First-principles data

At the r²SCAN level, substitutional bismuth on the indium site in ordered In0.25Al0.75P in P-43m, cubic (an ordered alloy) shows a shortest Bi–P separation, defect charge +1 of 2.68 Å, an off-center displacement of Bi (charge state +1) of 0.01 Å, a shortest Bi–P separation, defect charge 0 of 2.73 Å and an off-center displacement of Bi (charge state 0) of 0.01 Å.